DFT results

Within r2SCAN+rVV10, Mo single atom + V_S(top) in free-standing 1T-SnS₂ monolayer (remark: not checked against measurements; the highest hop lies on one face, not in the crossing) is found to have an E_b for penetration through the sheet, from the most stable site of 2.62 eV.

Within HSE06, the V_Ga defect in IGZO [No. 10] (Ga and Zn ordered in rows, charge 0, spin 1/2, about C1 symmetry, nucleus: O with 1 O at 1.32 Å and 1 In at 2.34 Å, part of the defect and with the most spin) (remark: the state is in doubt) is found to have an isotropic part of the ¹⁷O hyperfine tensor of -51.5 MHz, a ¹⁷O anisotropic HFCC A_aniso (A∥ = A_iso + 2A_aniso) of -90.3 MHz, an e²qQ/h for ¹⁷O of 17.4 MHz, a quadrupole asymmetry parameter of 0.69, a N↑ − N↓ in the atom's Voronoi cell of 0.524 electrons and a PAW-sphere s spin population of the atom of 0.010 electrons.

gaseous BH(OH) (name: hydrido(hydroxo)boron) was studied in binary-encounter-Bethe (BEB) theory on Hartree-Fock orbitals with an ωB97M-V threshold (remark: not checked against measurements), where its total electron-impact ionization cross section at 70 eV equals 4.07 Å², its total electron-impact ionization cross section at 100 eV equals 4.01 Å², its total electron-impact ionization cross section at 200 eV equals 3.25 Å², its total electron-impact ionization cross section at 500 eV equals 1.95 Å² and its total electron-impact ionization cross section at 1000 eV equals 1.20 Å².

Within harmonic transition-state theory on optB88-vdW//rev-vdW-DF2, the surface dissociation step CH₃C(CH₂)CH₃* + * → CH₃C(CH)CH₃* + H* on Al/Co-terminated CoAl(110) (remark: the same calculation in rev-vdW-DF2 missed its lab check on barriers) is found to have a log10 of the forward rate constant in s⁻¹ at 200 °C of 10.4, a log10 of the forward rate constant in s⁻¹ at 300 °C of 10.9, a log10 of the forward rate constant in s⁻¹ at 400 °C of 11.3, a common logarithm of the rate constant of the back reaction in s⁻¹ per site, at 300 °C and unit coverages of 8.3 and a log10 γ at 300 °C, γ = reaction probability per gas-surface collision of 0.0.

Within PBEsol on r2SCAN+rVV10 geometries, an antipolar Pbca HfO₂ (210) slab in vacuum (3 cation layers) (indices in the a, b, c = 10.0, 5.2, 5.0 Å setting, adsorbate-free) (remark: not checked against measurements) is found to have a parent bulk phase energy with the monoclinic (P21/c) bulk set to zero of 42.3 meV per cation.

Within ωB97M-V//ωB97X-D3(BJ), the gas-phase dissociation InMe(OH)⁻ → In(OH) + CH3⁻ (remark: not checked against measurements) is found to have a D(0 K) of 2.26 eV.

gaseous WClBr2 (name: dibromochlorotungsten) was studied in CCSD(T)//ωB97X-D3(BJ) (remark: not checked against measurements), where its IE_v equals 8.20 eV, its vertical electron affinity (VEA) equals 1.54 eV, its adiabatic EA equals 2.03 eV and its vertical detachment energy of the anion equals 2.62 eV.

the reaction Al(N(CH3)2)2(acac)* → Al(N(CH3)2)2* + acac* on Al/Ir-terminated IrAl(110) (acac: acetylacetonate) was studied in RPBE//rev-vdW-DF2 (remark: the saddle has no imaginary mode on a rigid slab; the barrier may be too low, as DFT didn't follow the whole path; the reactant is unbound in this method, so this means little), where its E_TS − E_IS, with the adsorbed reactant as initial state equals 0.38 eV.

Within HSE06 on r2SCAN+rVV10 geometries, Hf₀.₅Zr₀.₅O₂:Bi (18.8 cat%) in the monoclinic P21/c phase with compensating V_O on 4.69% of sites (fully relaxed, single Hf₁₃Zr₁₃Bi₆O₆₁ SQS) (remark: not checked against measurements) is found to have an energy referenced to the polar Pca21 structure of -8.6 meV per formula unit.

Within HSE06 on r2SCAN+rVV10 geometries, a slab model of the orthorhombic Pca21 Hf₀.₅Zr₀.₅O₂ (001) surface (free-standing, 6 cation layers) (polar axis c, Hf and Zr in alternate planes, with 1 × (O replaced by N on the positive face and H⁺ added on the negative face) per 26 Å² cell) (remark: this method missed its lab check; sensitive to the arrangement of H; the k-mesh can miss a band edge) is found to have an ionisation energy I from bulk E_v at the surface with positive bound charge of 8.96 eV and a bulk-based ionization potential (IP) of the negative polar face of 7.31 eV.

Within r2SCAN+rVV10, the reaction SiCl4(g) → SiCl3* + Cl* (dissociative adsorption; SiCl3 goes to the C atom and Cl to the Si atom) at an atom of a step's edge and the lower terrace's nearest (bare C and bare Si) on otherwise H-covered 4H-SiC(0001) with bilayer steps (2.62 nm² cell) is found to have a length of the newly formed Si-C bond in the product of 1.93 Å and a length of the newly formed Cl-Si bond in the product of 2.06 Å.

Within r2SCAN + SOC + Boltzmann transport with a constant mean free path, skutterudite As₁₂LaOs₄ (relaxed using the r2SCAN functional) (remark: the same calculation in r2SCAN missed its lab check) is found to have an initial slope dρ_H/dB of the ordinary Hall resistivity at 295 K (negative if electron-like) of 15.0 ×10⁻¹⁰ m³/C.